Computed values

K$_{7}$Au$_{3}$O$_{2}$ (potassium gold oxide) (space group I4/mmm, tetragonal) | G₀W₀@r2SCAN (with r2SCAN's spin-orbit coupling added) | computed least direct gap by G0W0 with spin-orbit coupling 1.86 eV | computed excess of the least direct gap over the band gap by G0W0 with spin-orbit coupling 0.05 eV